Computed values

Formula & System & Theory & Result \\
\hline
RuHCl(CO)$_3$ + BH$_3$ → RuH$_2$(CO)$_3$ + BH$_2$Cl (gas-phase ligand exchange) & - & ωB97X-D3(BJ) & Ru–Cl bond distance (reacting bond, first reactant) 2.33 Å; BO_Mayer(Ru–Cl) of the reacting bond in reactant 1 0.82; Hirshfeld partial charge on the Ru atom of the first reactant 0.27 e; B–H interatomic distance for the bond undergoing reaction in the second reactant 1.20 Å; Mayer's bond order for the reacting boron-hydrogen bond in the second-listed reactant 0.98; Hirshfeld charge of the boron atom in the second reactant 0.18 e \\
the reactant complex of the gas-phase ligand exchange RuHCl(CO)3 + AlH3 → RuH2(CO)3 + AlH2Cl & singlet & ωB97X-D3(BJ) & r_Ru–Cl (bond cleaved in the reaction) 2.40 Å; Ru-Cl MBO (bond broken on reaction) 0.93; r_Al–H (bond cleaved in the reaction) 1.82 Å; Al-H MBO (bond broken on reaction) 0.39; ruthenium–hydrogen distance for the bond that the reaction forms 1.70 Å; Ru–H Mayer BO (bond made in the reaction) 0.52 \\